Calculated properties

Compound & Space group & Case & Functional & Remark & Overall reaction energy per atom removed [eV] \\
\hline
solid InF3 & R-3c & etch reaction InF3(s) + 2 Hacnac(g) → InF(acnac)2(g) + 2 HF(g) (acnac = 4-iminopent-2-en-2-olate) & r²SCAN+rVV10 & - & 2.37 \\
solid AlF3 & R-3c & etch reaction AlF3(s) + 3 Htfac(g) → Al(tfac)3(g) + 3 HF(g) (tfac = trifluoroacetylacetonate) & ωB97M-V//r²SCAN+rVV10 & only r2SCAN+rVV10 has a lab check's verdict & 1.76 \\
fluorinated monoclinic ZrO2(-111), with 18.0 F per nm² & - & reaction Zr* + 4 F* + 2 N2H4(g) → Zr vacancy + ZrF4(N2H4)2(g) at a top Zr atom (originally bonded to 6 F; already out on the surface, 6.4 Å from its lattice site), in a rebuilt form of the surface, 1.33 nm² cell & HSE06-D3(BJ)//r²SCAN+rVV10 & not checked against measurements; the surface has many rebuilt forms, and lower ones may exist; the surface is metastable, as it has a lower form & 0.41 \\